{"compound": "TiHf4SSe9", "space_group": "P3m1", "method": "PET-OMat-S (machine-learned potential)", "remark": "doubtful: it includes the strain energy of another functional's geometry", "formation energy [eV atom⁻¹]": -1.29}